DFT results

Within r2SCAN, HfIn2 (P4/mmm) is found to have a c-axis electron-phonon resistivity at 300 K of 24.48 μΩ cm, a dimensionless electron–phonon coupling λel-ph of 0.390 and an average distance an electron travels between collisions at 300 K of 7.210 nm. Within HSE06, TiSnS4 (P2221) is found to have a calculated direct band gap of 2.722 eV. Within PBEsol, InGaAl3As5 (Imm2) (on the lattice of InGaAl3P5) (remark: doubtful) is found to have an εs of 12. Au2AlAsS4 (P1) was studied in PBEsol, where its average ε∞ equals 8.011 and its orientationally averaged refractive index in the long-wavelength limit equals 2.830. RbLi2Bi (Fm-3m) was studied in r2SCAN+D3(BJ), where its volume equals 26 Å³ per atom. Within BEEF-vdW, La2AuCu (Fm-3m) is found to have a bulk modulus B of 57 GPa. Within rVV10, alpha-Bi2SeO5 (+1.6% (100) biaxial strain) is found to have a calculated band gap of 2.6 eV. Within HSE06, Sr2MgSb2 (Cmc21) is found to have a volume of 34 Å³ per atom.